According to r2SCAN, an O atom (bonded to 2 Ga and 1 Zn; 2.83 Å from the defect) at an O vacancy holding one H (charge -1; as H on metal; the missing O was bonded to 1 Ga and 2 Zn; nearest metals Zn at 1.8 Å, Zn at 2.5 Å, Ga at 2.7 Å, Zn at 3.4 Å and Ga at 3.8 Å) in a-InGaZnO<sub>4</sub> at a low density of 5.53 g/cm³ (remark: not checked against measurements; a learned potential made the glass; metals trap two of the electrons, and in HSE06 such forms are almost never as stable as charge +1; without the cell's charged background, about 0.2 eV higher per unit of positive charge; with the core hole its sign may differ) has an O 1s binding energy shift without final-state effects, relative to the O average in the defect-free film of -0.23 eV and an initial-state ΔBE(O 1s) vs. the same atom without the defect of 0.03 eV.